Calculated properties

- cubic MgCd$_3$Te$_4$ [P$\bar{4}$3m], neutral vacancy on the Cd sublattice (V$_{\mathrm{Cd}}$): r2SCAN+rVV10 change of the net moment by a vacancy 1.14 μB
- orthorhombic MnFe$_2$Ga$_3$ [Cmmm], (131) surface plane: DFT (r2SCAN) (remark: on (131), C next to Mn, H to Fe and Mn) barrier to splitting gaseous CH4 in r2SCAN 1.26 eV, transition-state energy for splitting CH4 in r2SCAN 1.26 eV
- orthorhombic Mn$_2$VO$_5$ [Pnma]: r2SCAN+rVV10 (remark: the magnetic order is undecided) net moment 0.12 μB per atom
- orthorhombic Mg$_2$TeO$_5$ [Cmcm]: r2SCAN+rVV10 bulk modulus 135 GPa
- triclinic WSb$_3$C$_8$N$_8$H$_{20}$F$_{24}$ [P1]: r2SCAN+rVV10 (remark: the magnetic order is undecided) largest atomic moment 0.43 μB, magnetisation 0.02 T, lead of parallel spins over the best other order 0.0 meV per magnetic atom
- ilmenite-type MnSnO3 [R-3]: hybrid DFT (HSE06) theoretical band gap 2.39 eV
- tetragonal Zr$_2$SiAs$_3$ [P$\bar{4}$m2]: DFT (PBEsol) volume 18.0 Å³ per atom
- orthorhombic Ca$_2$GaAl [Cmcm], (100) surface plane: DFT (r2SCAN) adsorption energy of F by r2SCAN -2.996 eV
- monoclinic Y$_5$SnSe$_5$ [C2/m], (010) surface plane: DFT (r2SCAN) adsorption energy of whole NH3 in r2SCAN -1.09 eV
- cubic Nb$_{11}$W$_5$ [Pm$\bar{3}$m]: DFT (r2SCAN) shear modulus 39 GPa, Young's modulus 110 GPa
- tetragonal PbMg$_7$Mo$_{16}$O$_{32}$ [I$\bar{4}$2m]: r2SCAN+U net moment 0.00 μB per atom
- rhombohedral Zn$_5$Se$_4$S [R3m]: an optimally tuned hybrid (PBE-based, with a spin-orbit correction) theoretical excess of the least direct gap over the band gap, by the optimally tuned hybrid 0.00 eV
- orthorhombic Tb$_2$Ni$_2$Al [Immm]: DFT (r2SCAN) (remark: 4f moments left out) net moment 0.00 μB per atom
- C [Fd-3m], Mn on C's site: r2SCAN, against HSE06's band edges defect's donor level, below the conduction-band bottom 3.70 eV, defect's acceptor level, above the valence-band top 3.13 eV, defect's deepest level, from the nearer band edge 2.17 eV
- cubic Tb$_3$AlC [Pm$\bar{3}$m]: DFT (r2SCAN) bulk modulus 81 GPa
- β-PbO [Pbcm]: rev-vdW-DF2 net moment 0.00 μB per atom